Simulation summary

| Formula | Symmetry | System | Method | Remark | Result |
|---|---|---|---|---|---|
| TiIr3O8 | C2/m, No. 12 | +2.4% strain applied along the [010] axis | DFT-PBE | - | near-Fermi-level density of states (DOS, window half-width ≈ 0.4 eV) 0.431 states/eV per atom; E_strain 6.947 meV atom⁻¹; stress along the uniaxial loading direction (positive for tension) 8.573 GPa |
| Pb3SnRu2O9 | P4/mmm, No. 123 | +0.5% equibiaxial strain in (110) | DFT-PBEsol | doubtful: the average over energy may be far from the value at the Fermi level itself, and can even change the other way | near-Fermi-level density of states (DOS, window half-width ≈ 0.4 eV) 0.387 states/eV per atom; DOS spin polarization near E_F -15.82 % |
| HfZrNbN3 | P21/m | - | DFT-PBE | - | near-Fermi-level density of states (DOS, window half-width ≈ 0.4 eV) 0.338 states/eV per atom |
| MnFeCo2Pt2Ni2 | P4/mmm, No. 123 | - | DFT-r2SCAN | doubtful: it relaxed to a cell whose proportions differ from the given one's by over 8% | near-Fermi-level density of states (DOS, window half-width ≈ 0.4 eV) 0.650 states/eV per atom; DOS spin polarization near E_F -54.05 %; largest on-site spin moment 3.720 μ_B |
| VReS4 | P-3m1, No. 164 | under 0.5 GPa pressure | rev-vdW-DF2 | - | near-Fermi-level density of states (DOS, window half-width ≈ 0.4 eV) 0.728 states/eV per atom; DOS spin polarization near E_F -4.51 %; largest on-site spin moment 0.496 μ_B |
| CdCuAl4O8 | F-43m, No. 216 | - | DFT-PBE | doubtful | near-Fermi-level density of states (DOS, window half-width ≈ 0.4 eV) 0.244 states/eV per atom; DOS spin polarization near E_F -76.76 % |
| In2Os2O7 | Fd-3m | - | SCAN | - | near-Fermi-level density of states (DOS, window half-width ≈ 0.4 eV) 0.228 states/eV per atom; DOS spin polarization near E_F -85.55 %; largest on-site spin moment 1.581 μ_B |
| TiNb2TaO8 | Pm, No. 6 | +1.6% equibiaxial strain in (010) | DFT-r2SCAN | - | near-Fermi-level density of states (DOS, window half-width ≈ 0.4 eV) 0.451 states/eV per atom; E_strain 6.449 meV atom⁻¹; ⟨σ_∥⟩ (tension positive) 5.920 GPa |
| Bi7AsSe4 | P3m1, No. 156 | [1-100], [0001] shear strain component = +1.5% | PBE+D3(BJ) | - | near-Fermi-level density of states (DOS, window half-width ≈ 0.4 eV) 0.390 states/eV per atom; stress in shear 0.209 GPa |
| HfZr4Ti3Si8 | Pm | -1.5% biaxial strain in the (001) plane | WC | - | near-Fermi-level density of states (DOS, window half-width ≈ 0.4 eV) 0.350 states/eV per atom |
| ordered NiAs0.5Sb0.5 | Cm, No. 8 | - | DFT-PBEsol | - | near-Fermi-level density of states (DOS, window half-width ≈ 0.4 eV) 0.505 states/eV per atom |
| MgZn4CoO6 | P3m1 | - | RPBE | not the ground state | near-Fermi-level density of states (DOS, window half-width ≈ 0.4 eV) 0.124 states/eV per atom; DOS spin polarization near E_F -88.41 %; largest on-site spin moment 2.598 μ_B |
| Pt3PdSi4 | Pmc21, No. 26 | - | LAK | - | near-Fermi-level density of states (DOS, window half-width ≈ 0.4 eV) 0.230 states/eV per atom |
| Nb3VO8 | Cmmm, No. 65 | - | AM05 | - | near-Fermi-level density of states (DOS, window half-width ≈ 0.4 eV) 0.503 states/eV per atom; DOS spin polarization near E_F 31.17 %; largest on-site spin moment 1.816 μ_B |
| Si8GeCSn6 | Cm | +0.8% uniaxial strain along [001] | DFT-PBEsol | - | near-Fermi-level density of states (DOS, window half-width ≈ 0.4 eV) 0.221 states/eV per atom |
| In5AlN3Sb3 | Pm, No. 6 | keeping the Ga5AlN3Sb3 lattice | DFT-PBE | - | near-Fermi-level density of states (DOS, window half-width ≈ 0.4 eV) 0.238 states/eV per atom |